Computed values

r2SCAN+U predicts that CeSrNaBr6 [P-31c, No. 163] has an other spins edge below the valence band top of 1.26 eV and an other spins edge above the conduction band bottom of 0.86 eV.
r2SCAN+U predicts that V2Cr2OF6 [Fd-3m, No. 227] has an other spins edge below the valence band top of 0.33 eV and an other spins edge above the conduction band bottom of 1.29 eV.
r2SCAN+U gives Ti3Fe2P6O24Te [P1, No. 1] an other spins edge below the valence band top of 1.97 eV and an other spins edge above the conduction band bottom of 0.16 eV.
r2SCAN+rVV10 gives U3HgRb2Se8 [P1, No. 1] an other spins edge below the valence band top of 0.47 eV and an other spins edge above the conduction band bottom of 0.26 eV.
r2SCAN+rVV10 gives C12H28Cl2CuN4O10 [P-1, No. 2] an other spins edge below the valence band top of 0.91 eV and an other spins edge above the conduction band bottom of 2.83 eV.
r2SCAN+U+rVV10 gives MnNiRb2Cl6 [R-3m, No. 166] an other spins edge below the valence band top of 0.47 eV and an other spins edge above the conduction band bottom of 2.05 eV.
r2SCAN+U predicts that CrSr2NaF8 [P21/c, No. 14] has an other spins edge below the valence band top of 1.92 eV and an other spins edge above the conduction band bottom of 0.86 eV.
r2SCAN+U predicts that Li3VH2P2O9 [C2/m, No. 12] has an other spins edge below the valence band top of 1.62 eV and an other spins edge above the conduction band bottom of 1.26 eV.